First-principles data

When the band of the Si-O stretch of OH bonded to In and Si (mixed with the motion of the slab's own bonds; one mode per cell) at the reacting site before the step In-O-H* + HfCl4 → In-O-HfCl3* + HCl (earlier: InMe3 binds at O-H and loses Me as CH4, then H2O replaces the grafted group's Me with OH, releasing CH4 (twice)) on α-cristobalite SiO2(101) surface with 4.9 single silanol groups per nm² (supercell cross-section 1.6 nm²) is calculated with r²SCAN+rVV10 (remark: not checked against measurements), the IR intensity per cell with the field normal to the surface is 8.1 km/mol.
When the band of the twist of GeH2 bonded to two Ge (one mode per cell) at the reacting site after the step Ge2H6(g) → Ge2H5* + H* (at the two atoms of one dimer (bare Si and bare Ge)) on pristine Si(001)(2×1) (supercell cross-section 2.4 nm²) is calculated with GGA-PBEsol (remark: not checked against measurements; the product may have lower forms; rough, from few k-points), the infrared band strength per cell, summed over the two in-plane axes is 7.2 km/mol.